Calculated properties

amorphous In-Ga-Zn oxide (In:Ga:Zn = 4:2:3), O atom (bonded to 2 In, 1 Ga and 1 Zn; to 2 In and 1 Ga without the defect; 3.63 Å from the defect) at interstitial H (charge -1; as a hydroxyl; nearest metals In at 2.6 Å, In at 2.7 Å, In at 3.0 Å, Zn at 3.0 Å and In at 3.2 Å) | DFT (r2SCAN) (remark: such values missed their lab check; a learned potential made the glass; metals trap two of the electrons, and in HSE06 such forms are almost never as stable as charge +1) | ¹⁷O quadrupolar coupling constant C_Q: 1.52 MHz | electric field gradient asymmetry parameter: 0.17
Ti<sub>2</sub>AlC (space group P6<sub>3</sub>/mmc, hexagonal), cobalt diffusion by exchange with a vacancy, on the Al sublattice, in a pair with one Al vacancy | PBEsol on r2SCAN geometries (remark: not checked against measurements) | solute–vacancy binding enthalpy at 0 K (positive when the pair is bound): 0.35 eV
reaction Mo((CH3)3CN)2Cl2* + Si(CH3)3* → Mo((CH3)3CN)2Cl* + SiCl(CH3)3* on Mo(110) | optB88-vdW//rev-vdW-DF2 (remark: this method puts whole depositions too far uphill) | reaction energy at infinite separation of the adsorbed species: 1.36 eV
zinc-blende InAs (space group F-43m), Sb on In's site, charge +2 | DFT (r2SCAN) (remark: the host's gap nearly or wholly closes in this functional) | force constant k of the Sb–As stretch (4 nearest As atoms): 5.0 eV/Å²
MeCHO adsorbed on Si(100)-(2×1), with one Cl on each dimer atom, not dissociated, surface concentration 0.85E14 cm-2 | r2SCAN+rVV10 (remark: not checked against measurements; at best metastable, as a reacted form is lower in r2SCAN+rVV10) | binding energy to the surface (negative if bound): -0.22 eV
amorphous indium zinc oxide with an atomic In:Zn ratio of 1:2, Zn atom (neighbours O at 1.95, 2.03, 2.04 and 2.49 Å; H at 1.69 Å; nearest metal In at 2.89 Å; 1.69 Å from the defect) at interstitial H (charge -1; as H on metal; nearest metals Zn at 1.7 Å, Zn at 1.8 Å, In at 2.1 Å, Zn at 3.1 Å and Zn at 3.7 Å) | LAK on r2SCAN geometries (remark: such values missed their lab check; a learned potential made the glass; usually not the lowest form at this charge) | zinc-67 quadrupolar coupling C_Q: 19.3 MHz | electric field gradient asymmetry parameter: 0.36
4H-SiC (space group P63mc), O on C's site, 4H polytype, hexagonal (h) C site, neutral, O relaxed off the site, 1e20 defects/cm³ | PBEsol (partly with r2SCAN force constants) + T-matrix and Boltzmann transport (remark: the same calculation in r2SCAN missed its lab check; from a small supercell, whose images affect the defect strongly) | average phonon-defect scattering rate at 2 THz due to the mass difference only: 0.0016 ns⁻¹ | average phonon-defect scattering rate at 3 THz due to the mass difference only: 0.0085 ns⁻¹ | average phonon-defect scattering rate at 4 THz due to the mass difference only: 0.028 ns⁻¹ | average phonon-defect scattering rate at 6 THz due to the mass difference only: 0.16 ns⁻¹ | average phonon-defect scattering rate at 8 THz due to the mass difference only: 0.93 ns⁻¹ | average phonon-defect scattering rate at 12 THz due to the mass difference only: 0.74 ns⁻¹
slab model of the orthorhombic Pca21 ZrO<sub>2</sub> (110) surface (free-standing, 12 cation layers), polar axis ∥ c, adsorbate-free | one-shot HSE06 on r2SCAN+rVV10 orbitals and geometries (remark: not checked against measurements) | surface energy (mean of both faces): 1.5 J m-2 | energy above the bulk monoclinic (P21/c) polymorph: 358.8 meV per cation | energy of the uncleaved crystal above the bulk monoclinic phase (space group P21/c): 62.4 meV per cation
solid Hf(C15H27NSi)(C5H5)(Me) (C15H27NSi has SMILES Cc1c(C)c(C)[c-]([Si](C)(C)[N-]C(C)(C)C)c1C), molecular crystal, space group Pna21, 4 formula units per primitive cell, hypothetical packing copied from the Zr analogue, an ordered model of a disordered crystal | rev-vdW-DF2 | mean r(Hf–N): 2.123 Å | mean r(Hf–C): 2.505 Å | intermolecular d<sub>min</sub>(C···H): 2.61 Å | closest approach of carbon atoms in different molecules: 3.32 Å | closest approach of hydrogen atoms in different molecules: 2.19 Å
amorphous indium gallium zinc oxide with an atomic ratio of In:Ga:Zn = 3:1:2, O atom (bonded to 2 In and 1 Zn; to 3 In and 1 Zn without the defect; 3.02 Å from the defect) at interstitial H (charge -1; as a hydroxyl; nearest metals In at 2.6 Å, In at 2.6 Å, Ga at 2.7 Å, Zn at 2.8 Å and In at 3.1 Å) | LAK on r2SCAN geometries (remark: such values missed their lab check; a learned potential made the glass; it may ionize in a larger cell; metals trap two of the electrons, and in HSE06 such forms are almost never as stable as charge +1) | ¹⁷O quadrupolar coupling constant C_Q: 2.91 MHz
the reaction HCO* → CO* + H* on Rh(211) | RPBE//rev-vdW-DF2 | barrier height from the adsorbed reactant to the transition state: 0.05 eV
hydroxylated m-HfO<sub>2</sub>(001) with 7.6 bridging OH/nm², band of the antisymmetric C-H stretch of CH3 bonded to Si (6 modes per cell) at the reacting site after the step O-H* + SiMe3(NMe2) → O-SiMe3* + HNMe2, cell area 1.1 nm² | rev-vdW-DF2 (remark: the product may have lower forms) | average interatomic distance in the bonds that stretch: 1.103 Å
6-atom Rh cluster supported on α-cristobalite SiO<sub>2</sub>(101) with a single-silanol density of 4.9 nm⁻², putative global minimum, unreacted with the surface | HSE06+D3(BJ)//r2SCAN+rVV10 (remark: the same calculation in r2SCAN+rVV10 missed its lab check; may include a change of the surface itself; rests on an intact structure that is metastable against reacting with the surface) | fragmentation energy into adsorbed clusters of 4 and 2 atoms: 3.62 eV
amorphous gallium zinc oxide with an atomic Ga:Zn ratio of 2:1, O atom (neighbours Ga at 1.84 Å (which has 4 O), Ga at 1.87 Å (4 O), Ga at 2.13 Å (4 O); 4.8 Å from the defect) at an O vacancy holding one H (charge 0; as H on metal; the missing O was bonded to 3 Ga; nearest metals Ga at 1.5 Å, Ga at 2.0 Å, Ga at 2.7 Å, Zn at 2.8 Å and Zn at 3.4 Å) | DFT (r2SCAN) (remark: a learned potential made the glass; this form is never the stable one in HSE06) | s-orbital spin population in the atom's PAW sphere: 0.017 electrons | p-projected spin density integrated over the atomic PAW sphere: 0.061 electrons
unsupported w-ZnO(11-20) film (P6_3mc, 14 cation layers), nothing adsorbed on either face | r2SCAN+rVV10 (remark: the same calculation in HSE06 missed its lab check; the k-mesh can miss a band edge) | average bulk-referenced IP of the two surfaces: 6.25 eV
monoclinic (P21/c) Hf0.5Zr0.5O2 with Sm on 18.8% of the cation sites and compensating vacancies on 4.69% of the O sites, stress-free, one quasi-random Hf13Zr13Sm6O61 cell | r2SCAN+rVV10 | β angle: 98.2 degrees | unit-cell volume per cation site: 36.09 Å³
titanium diboride (space group P6/mmm, hexagonal), one O atom captured by the Ti monovacancy, O coordinated by 2 B | r2SCAN+rVV10 on rescaled r2SCAN geometries (remark: not checked against measurements) | binding energy of interstitial oxygen to the vacancy excluding ZPE (positive for attraction): 2.00 eV | O–vacancy binding energy (relative to interstitial O, positive for attraction, with r2SCAN ZPE correction): 2.03 eV
amorphous Si<sub>3</sub>N<sub>4</sub> with NH<sub>2</sub> and NH (rearranged, 6.9 HF adsorbed per nm²), reaction HF(g) → HF(surface, split or whole), 1.16 nm² surface cell | RPBE//r2SCAN+rVV10 (remark: not checked against measurements; a rebuilt layer, which a real surface needn't reach; its edge-sharing tetrahedra may be unusually reactive; one patch of a glass that a learned potential made) | mean ΔE<sub>rxn</sub> from zero up to this coverage: -1.48 eV | mean ΔE<sub>rxn</sub> from 5.2 nm⁻² up to this coverage: -0.99 eV
gas-phase dissociative ionization e⁻ + MgEt(NH2) → MgEt + NH2⁺ + 2 e⁻ | PBE0-D3(BJ)//ωB97X-D3(BJ) (remark: not checked against measurements) | thermochemical reaction threshold ΔE(0 K): 14.44 eV
monoclinic gallium sesquioxide, substitutional scandium on the gallium site, octahedral Ga site, neutral charge state, defect concentration 1 × 10²⁰ cm⁻³, directionally averaged | PBEsol (partly with r2SCAN force constants) + T-matrix and Boltzmann transport (remark: the same calculation in r2SCAN missed its lab check) | phonon thermal conductivity at room temperature with mean free paths limited to 20 nm by boundary scattering: 5.67 W/mK | phonon thermal conductivity at room temperature with mean free paths limited to 100 nm by boundary scattering: 9.21 W/mK | phonon thermal conductivity at room temperature with mean free paths limited to 1000 nm by boundary scattering: 13.8 W/mK
oxygen vacancy in amorphous In–Ga–O (In:Ga = 2:1), S1 (180-atom structural model) | DD-PBE0 (remark: a learned potential made the glass; not checked against measurements) | activation energy for long-range migration out of the deepest trap site, charge +2: 1.25 eV
gas-phase reaction GeMe3(OtBu) → GeMe3 + OtBu | ωB97M-V//PBE0-D3(BJ) (remark: not checked against measurements) | enthalpy of bond dissociation at 298 K: 389.3 kJ mol⁻¹ | G(products) − G(reactants) at 298 K and 1 bar: 334 kJ mol⁻¹ | G(products) − G(reactants) at 500 K and 1 bar: 295 kJ mol⁻¹ | G(products) − G(reactants) at 700 K and 1 bar: 256 kJ mol⁻¹
F⁻ formation from gaseous HfF<sub>4</sub>(CO) by electron-induced ion-pair dissociation, leaving HfF<sub>3</sub>(CO)⁺ | ωB97M-V//ωB97X-D3(BJ) (remark: not checked against measurements) | thermochemical reaction threshold ΔE(0 K): 10.47 eV
the reaction SiCl2N(CH3)2* → N(CH3)2* + SiCl2* on Si-terminated C54-TiSi2(111) | harmonic transition-state theory on r2SCAN+rVV10//rev-vdW-DF2 (remark: the same calculation in rev-vdW-DF2 missed its lab check on barriers) | log10(k<sub>f</sub>/s⁻¹) at 200 °C: 6.2 | log10(k<sub>f</sub>/s⁻¹) at 300 °C: 7.5 | log10(k<sub>f</sub>/s⁻¹) at 400 °C: 8.5 | lg(k<sub>rev</sub>/s⁻¹) at 300 °C, site-normalised, unit coverages: 10.2
initially bare Si0.5Ge0.5(100), with buckled dimers (p(2×2)), after adsorbing 4.9 HF per nm², removal of one surface atom as GeH(g), 1.23 nm² surface cell | r2SCAN+rVV10 (remark: not checked against measurements; a rebuilt layer, which a real surface needn't reach; an upper bound; one random arrangement of the alloy) | lowest removal energy found among the sites, with any ligands supplied by the surface: 4.95 eV
isolated neutral Ga–Te atom pair, lowest electronic state found, relative to the separated-atom limit | scalar-relativistic Hartree-Fock (remark: not checked against measurements) | E<sub>int</sub> at R = 0.3 Å: 9738.3 eV | E<sub>int</sub> at R = 0.35 Å: 6564.2 eV | E<sub>int</sub> at R = 0.45 Å: 3274.1 eV | E<sub>int</sub> at R = 0.5 Å: 2340.3 eV | E<sub>int</sub> at R = 0.6 Å: 1297.2 eV | E<sub>int</sub> at R = 0.7 Å: 776.2 eV
transition state of the gas-phase reaction CoCp(CO) + HOSiH2OSiH2OH → CoH(OSiH2OSiH2OH)Cp(CO), singlet path; second reactant: a molecular model of a pair of neighbouring silanols; surface modeled: silica | ωB97X-D3(BJ) | breaking hydrogen–oxygen bond distance: 1.39 Å | H-O Mayer bond order (breaking bond): 0.26 | d(Co–H) of the forming bond: 1.47 Å | Mayer bond order (MBO) of the Co–H bond being formed: 0.61 | d(Co–O) of the forming bond: 1.94 Å | Mayer bond order (MBO) of the Co–O bond being formed: 0.55
reaction CNH2* → NH2* + C* on Si-terminated HfSi(210) (axes b < c < a) | harmonic transition-state theory on rev-vdW-DF2 (remark: this method missed its lab check on barriers; the surface itself rearranges; a lower minimum than the products' lies just after the saddle) | lg(k<sub>rev</sub>/s⁻¹) at 300 °C, site-normalised, unit coverages: 3.3
calcium- and hafnium-codoped wurtzite AlN, with 16.7% and 16.7% of cation sites occupied, respectively, (0001) film, +2% biaxial strain, one Al<sub>32</sub>Ca<sub>8</sub>Hf<sub>8</sub>N<sub>48</sub> SQS, single-domain | DFT (LDA) (remark: the same calculation in r2SCAN+rVV10 missed its lab check) | out-of-plane d<sub>33</sub>,f of a substrate-clamped film: 14.93 pm/V
an O vacancy near the interface of monoclinic HfO2(001) on amorphous SiO2, 0.6 Å into the amorphous SiO2 from interface 2, at a site bonded to 1 Hf + 1 Si | hybrid DFT (HSE06) (remark: one site in one model; one charge is only metastable; this method missed its lab check) | Fermi level above the monoclinic HfO<sub>2</sub> VBM at which charge states -1 and -2 have equal formation energy: 5.81 eV | ε(-1/-2) below the conduction band minimum of monoclinic HfO<sub>2</sub>: -0.13 eV | -1/-2 trap level above the valence band edge of amorphous SiO<sub>2</sub>: 6.42 eV | E<sub>c</sub> − E(-1/-2), amorphous SiO<sub>2</sub>: 1.05 eV
interstitial H in amorphous In-Zn oxide (In:Zn = 1:5), charge -1, with H bonded to Zn at 1.64 Å, Zn at 1.71 Å, and 2.54 Å from the nearest O | DFT (r2SCAN) (remark: a learned potential made the glass; this method's wavenumbers just missed their lab check) | wavenumber of the stiffest harmonic H mode: 1654 1/cm | QTAIM charge of H: -0.42 e
polar orthorhombic (Pca21) ZrO<sub>2</sub> with Yb on 6.25% of the cation sites and compensating vacancies on 1.56% of the O sites, stress-free, single Zr<sub>30</sub>Yb<sub>2</sub>O<sub>63</sub> special quasirandom structure, collective polarization reversal through the Pbcm intermediate with oxygen crossing the cation planes | r2SCAN+rVV10 (remark: 4f levels left out) | V<sub>TS</sub> per cation: 33.34 Å³ | calculated bandgap (at the transition state): 3.5 eV